With B3LYP-D4/C-PCM with no outer waters, we obtain for [Zr(C2H3O2)(OH)3(H2O)2](aq) (distorted octahedral, singlet, ligand bound by 1 carboxyl O; ligand, in any protonation state: acetate) a bond length from Zr to the ligand's carboxyl O of 2.159 Å, a shortest bond length from Zr to hydroxide of 1.999 Å, a longest bond length from Zr to hydroxide of 2.005 Å, a shortest bond length from Zr to water of 2.307 Å and a longest bond length from Zr to water of 2.363 Å.